RbHf₆N₈ (No. 10) by r²SCAN => ρ_calc 9.46 g/cm^3, energy above the convex hull of competing phases 37 meV atom⁻¹, cohesive energy 6.87 eV per atom, DOS at E_F 0.17 per eV per atom